1. SiH2CH3(ads) on Si-terminated t-MoSi2(112) (Br precoverage = 6.5 nm⁻²), slab cell with a surface area of 1.24 nm²: rev-vdW-DF2 (remark: the surface itself rearranges; the layer rearranges into a higher form than its reference, and a lower one may exist; the layer has a lower arrangement that the search missed) net charge of the adsorbed species by Bader analysis 0.22 e, change in surface work function after adsorption -0.38 eV, maximum harmonic vibrational wavenumber of the adsorbate 3041 cm⁻¹
2. gas-phase dissociative electron attachment e⁻ + VPhCl3 → VPhCl2⁻ + Cl: r2SCAN-D4//ωB97X-D3(BJ) (remark: not checked against measurements) 0 K thermochemical threshold energy 1.51 eV